Calculated properties

crystal & symmetry & system & theory & ionisation energy [eV] & measured \\
\hline
ordered PbS$_{0.25}$Se$_{0.75}$(100) surface & P2$_{1}$/m & thickness t = 8.6 Å & TASK & 4.6 & - \\
wurtzite cadmium telluride(10$\bar{1}$0) surface & - & thickness t = 7.9 Å & DFT (PBEsol) & 5.3 & CdTe (F-43m): ionisation energy = 5.8 eV \\
MgZn$_{3}$SSe$_{3}$(11$\bar{2}$0) surface & P3m1 & thickness t = 6.0 Å & HSE06 hybrid DFT & 6.6 & - \\
BeHg5Te6 & Cm & (010) surface, 13.5 Å film & HSEsol & 5.4 & - \\
MgSnAt$_{4}$ & C2/m & sheet, thickness 1 layer & rVV10 & 5.4 & - \\
InAl$_{2}$P$_{2}$As(10$\bar{1}$0) surface & P6$_{3}$mc & thickness t = 3.5 Å & MGGAC & 5.5 & - \\
AcOH(10$\bar{1}$0) surface & R$\bar{3}$m & thickness t = 4.8 Å & BEEF-vdW & 4.0 & - \\
SrS3 & Aea2 & (010) surface, 8.1 Å film & HSE06 hybrid DFT & 5.6 & - \\
N$_{2}$SI$_{2}$ & P2$_{1}$/c & sheet, thickness 1 layer & r2SCAN+D3(BJ) & 5.7 & - \\
Al$_{5}$P$_{2}$AsSb$_{2}$(100) surface & Imm2 & thickness t = 8.2 Å & DFT (PBEsol) & 5.3 & - \\
titanium(II) sulfide(110) surface & I4$_{1}$md & thickness t = 11.3 Å & HISS & 3.4 & - \\
CsVMo2O8 & P-3m1 & (10-10) surface, 14.7 Å film & HISS & 6.3 & - \\
Sn$_{2}$Ge$_{3}$SeTe$_{4}$(11$\bar{2}$0) surface & R3m & thickness t = 4.3 Å & r2SCAN meta-GGA & 5.0 & - \\
KRhSe$_{2}$(11$\bar{2}$0) surface & R3m & thickness t = 5.7 Å & r2SCAN+D3(BJ) & 3.6 & - \\
NaBa$_{2}$RuO$_{6}$(110) surface & Fm$\bar{3}$m & thickness t = 5.8 Å & HSE06 hybrid DFT & 5.6 & - \\
Ga$_{4}$AlN$_{2}$As$_{3}$(11$\bar{2}$0) surface & R3m & thickness t = 7.3 Å & HISS & 5.7 & - \\